Calculated properties

Within HSE06 hybrid DFT, RbNdO2 [R-3m, rhombohedral] (remark: 4f levels left out) is found to have a calculated Eg of 4.84 eV.
CsAl2F7 [P4/mmm] was studied in HSE06 hybrid DFT, where its calculated Eg equals 8.27 eV.